With HSE06 on r²SCAN+rVV10 geometries, we obtain for tetragonal P42/nmc HfO$_2$ co-doped with Gd on 3.12% of cation sites and F on 1.56% of anion sites (fully relaxed, single Hf$_{31}$GdO$_{63}$F SQS) (remark: not checked against measurements; 4f levels left out) an energy of the highest filled state with respect to the polar Pca2_1 phase's, with the anions as the alignment reference of -0.11 eV and an E$_{CBM}$ − E$_{CBM}$(polar Pca21 phase), aligned at the anions of 0.09 eV.
Calculations on monoclinic P21/c HfO$_2$ with 18.8% cation-site Yb doping and 4.69% of O sites vacant for charge compensation (fully relaxed, single Hf$_{26}$Yb$_6$O$_{61}$ SQS) with HSE06 on r²SCAN+rVV10 geometries (remark: not checked against measurements; the polar phase is strongly distorted; a more distorted form of the stress-free polar phase is lower; 4f levels left out) yield an energy of the highest filled state with respect to the polar Pca2_1 phase's, with the anions as the alignment reference of -0.01 eV and an E$_{CBM}$ − E$_{CBM}$(polar Pca21 phase), aligned at the anions of -0.37 eV.
Calculations on monoclinic (P21/c) Hf$_{0.5}$Zr$_{0.5}$O$_2$ with Y on 6.25% and Sc on 6.25% of cation sites and compensating vacancies on 3.12% of O sites (fully relaxed, single Hf$_{14}$Zr$_{14}$Y$_2$Sc$_2$O$_{62}$ SQS) with HSE06 on r²SCAN+rVV10 geometries (remark: not checked against measurements; the polar phase is strongly distorted) yield an energy of the highest filled state with respect to the polar Pca2_1 phase's, with the anions as the alignment reference of -0.03 eV and an E$_{CBM}$ − E$_{CBM}$(polar Pca21 phase), aligned at the anions of -0.28 eV.
With HSE06 on r²SCAN+rVV10 geometries, we obtain for monoclinic (P21/c) HfO$_2$ with Gd on 3.12% and Sc on 3.12% of cation sites and compensating vacancies on 1.56% of O sites (fully relaxed, single Hf$_{30}$GdScO$_{63}$ SQS) (remark: not checked against measurements; 4f levels left out) an energy of the highest filled state with respect to the polar Pca2_1 phase's, with the anions as the alignment reference of 0.00 eV and an E$_{CBM}$ − E$_{CBM}$(polar Pca21 phase), aligned at the anions of 0.18 eV.
Calculations on Ti-doped m-Hf$_{0.5}$Zr$_{0.5}$O$_2$ (P21/c), 3.12 cat% Ti (fully relaxed, single Zr$_{16}$Hf$_{15}$TiO$_{64}$ SQS) with HSE06 on r²SCAN+rVV10 geometries (remark: not checked against measurements) yield an energy of the highest filled state with respect to the polar Pca2_1 phase's, with the anions as the alignment reference of 0.03 eV and an E$_{CBM}$ − E$_{CBM}$(polar Pca21 phase), aligned at the anions of 0.01 eV.
Calculations on Ge-doped m-ZrO$_2$ (P21/c), 3.12 cat% Ge (fully relaxed, single Zr$_{31}$GeO$_{64}$ SQS) with HSE06 on r²SCAN+rVV10 geometries (remark: not checked against measurements) yield an energy of the highest filled state with respect to the polar Pca2_1 phase's, with the anions as the alignment reference of 0.05 eV and an E$_{CBM}$ − E$_{CBM}$(polar Pca21 phase), aligned at the anions of -0.33 eV.
Calculations on monoclinic P21/c HfO$_2$ with 6.25% Al substitution on the cation sublattice and, on the O sublattice, 1.56% charge-compensating plus 1.56% uncompensated vacancies (fully relaxed, single Hf$_{30}$Al$_2$O$_{62}$ SQS) with HSE06 on r²SCAN+rVV10 geometries (remark: not checked against measurements) yield an energy of the highest filled state with respect to the polar Pca2_1 phase's, with the anions as the alignment reference of -0.43 eV and an E$_{CBM}$ − E$_{CBM}$(polar Pca21 phase), aligned at the anions of 0.11 eV.
Calculations on Cd-doped, O-deficient tetragonal ZrO$_2$ (P42/nmc) with Cd on 3.12% of cation sites and compensating vacancies on 1.56% of O sites (fully relaxed, single Zr$_{31}$CdO$_{63}$ SQS) with HSE06 on r²SCAN+rVV10 geometries (remark: not checked against measurements) yield an energy of the highest filled state with respect to the polar Pca2_1 phase's, with the anions as the alignment reference of -0.05 eV and an E$_{CBM}$ − E$_{CBM}$(polar Pca21 phase), aligned at the anions of 0.45 eV.
With HSE06 on r²SCAN+rVV10 geometries, we obtain for tetragonal P42/nmc HfO$_2$ with Al and Nb substituting 6.25% and 6.25% of the cations, respectively (fully relaxed, single Hf$_{28}$Al$_2$Nb$_2$O$_{64}$ SQS) (remark: not checked against measurements; the tetragonal cell is distorted, and is tetragonal only on average) an energy of the highest filled state with respect to the polar Pca2_1 phase's, with the anions as the alignment reference of -0.17 eV and an E$_{CBM}$ − E$_{CBM}$(polar Pca21 phase), aligned at the anions of -0.14 eV.
With HSE06 on r²SCAN+rVV10 geometries, we obtain for the tetragonal P42/nmc phase of Hf$_{0.5}$Zr$_{0.5}$O$_2$ with Y (3.12% of cation sites) and Gd (3.12% of cation sites), charge-balanced by vacancies on 1.56% of the O sublattice (fully relaxed, single Hf$_{15}$Zr$_{15}$YGdO$_{63}$ SQS) (remark: not checked against measurements; 4f levels left out) an energy of the highest filled state with respect to the polar Pca2_1 phase's, with the anions as the alignment reference of -0.11 eV and an E$_{CBM}$ − E$_{CBM}$(polar Pca21 phase), aligned at the anions of 0.83 eV.
With HSE06 on r²SCAN+rVV10 geometries, we obtain for monoclinic HfO$_2$ (P21/c) with uncompensated O vacancies on 1.56% of O sites (Hf$_{32}$O$_{63}$ supercell, cell shape and volume relaxed to zero stress) (remark: not checked against measurements) an energy of the highest filled state with respect to the polar Pca2_1 phase's, with the anions as the alignment reference of -0.06 eV and an E$_{CBM}$ − E$_{CBM}$(polar Pca21 phase), aligned at the anions of -0.15 eV.
Calculations on Pb-doped, O-deficient tetragonal ZrO$_2$ (P42/nmc) with Pb on 9.38% of cation sites and compensating vacancies on 4.69% of O sites (fully relaxed, single Zr$_{29}$Pb$_3$O$_{61}$ SQS) with HSE06 on r²SCAN+rVV10 geometries (remark: not checked against measurements; the tetragonal cell is distorted, and is tetragonal only on average) yield an energy of the highest filled state with respect to the polar Pca2_1 phase's, with the anions as the alignment reference of 0.23 eV and an E$_{CBM}$ − E$_{CBM}$(polar Pca21 phase), aligned at the anions of 0.49 eV.
With HSE06 on r²SCAN+rVV10 geometries, we obtain for the tetragonal P42/nmc phase of Hf$_{0.5}$Zr$_{0.5}$O$_2$ with Y (3.12% of cation sites) and Sc (3.12% of cation sites), charge-balanced by vacancies on 1.56% of the O sublattice (fully relaxed, single Hf$_{15}$Zr$_{15}$YScO$_{63}$ SQS) (remark: not checked against measurements) an energy of the highest filled state with respect to the polar Pca2_1 phase's, with the anions as the alignment reference of -0.11 eV and an E$_{CBM}$ − E$_{CBM}$(polar Pca21 phase), aligned at the anions of 0.55 eV.
With HSE06 on r²SCAN+rVV10 geometries, we obtain for antipolar orthorhombic (Pbca) ZrO2 with La on 6.25% of the cation sites and compensating vacancies on 1.56% of the O sites, with the dopants filling adjacent cation planes in turn, normal to the polar phase's c axis (Zr$_{30}$La$_2$O$_{63}$ supercell, cell shape and volume relaxed to zero stress) (remark: not checked against measurements) an energy of the highest filled state with respect to the polar Pca2_1 phase's, with the anions as the alignment reference of -0.08 eV and an E$_{CBM}$ − E$_{CBM}$(polar Pca21 phase), aligned at the anions of -0.28 eV.
Calculations on monoclinic (P21/c) Hf$_{0.5}$Zr$_{0.5}$O$_2$ with Y on 6.25% and Ga on 6.25% of cation sites and compensating vacancies on 3.12% of O sites (fully relaxed, single Hf$_{14}$Zr$_{14}$Y$_2$Ga$_2$O$_{62}$ SQS) with HSE06 on r²SCAN+rVV10 geometries (remark: not checked against measurements) yield an energy of the highest filled state with respect to the polar Pca2_1 phase's, with the anions as the alignment reference of -0.03 eV and an E$_{CBM}$ − E$_{CBM}$(polar Pca21 phase), aligned at the anions of 0.35 eV.
With HSE06 on r²SCAN+rVV10 geometries, we obtain for Hf$_{0.5}$Zr$_{0.5}$O$_2$ in the monoclinic P21/c phase, Ta substituting on 6.25% of cation sites and N on 3.12% of anion sites (fully relaxed, single Hf$_{15}$Zr$_{15}$Ta$_2$O$_{62}$N$_2$ SQS) (remark: not checked against measurements) an energy of the highest filled state with respect to the polar Pca2_1 phase's, with the anions as the alignment reference of -0.06 eV and an E$_{CBM}$ − E$_{CBM}$(polar Pca21 phase), aligned at the anions of -0.16 eV.